* CaRuNiGa2 (space group I-4m2), (100) surface, 8.3 Å film: vdW-DF3-opt1 density of states within about 0.2 eV of the Fermi level 0.562 states/eV per atom